First-principles data

With DFT-PBEsol, we obtain for the band of the C-C stretch of CH3 bonded to C (mixed with the wag of CH2 bonded to C and Si; one mode per cell) at the reacting site after the step O-H* + Si(nPr)(OMe)3 → O-Si(nPr)(OMe)2* + MeOH on amorphous SiO2 with a surface OH density of 4.1 nm⁻² (supercell cross-section 1.5 nm²) (remark: not checked against measurements; one small patch, and a learned potential made the glass; the product may have lower forms) an infrared intensity (per cell, field normal to the surface) of 1.2 km/mol.
With r²SCAN+rVV10, we obtain for the band of the C-H stretch of CH2 bonded to C and N (the higher in wavenumber of 2 such; 2 modes per cell) at the reacting site after the step Si-H* + Hf(NEtMe)4 → Si-Hf(NEtMe)3* + HNEtMe on H-passivated Si(100)-2×1 surface made up of H–Si–Si–H dimers (supercell cross-section 1.2 nm²) (remark: not checked against measurements; this method's intensities are noisy on Si and Ge, and weak ones by twofold or more; the product may have lower forms) an infrared intensity (per cell, field normal to the surface) of 2.2 km/mol.
Calculations on the band of the N-H stretch of NH bonded to two Si (one mode per cell) at the reacting site after the step N-H* + MoCl5 → N-MoCl4* + HCl on β-Si3N4(0001) functionalized with NH2 at 6.0/nm² and NH at 6.0/nm² (supercell cross-section 1.5 nm²) with DFT-PBEsol (remark: not checked against measurements; the product may have lower forms) yield an infrared intensity (per cell, field normal to the surface) of 24 km/mol.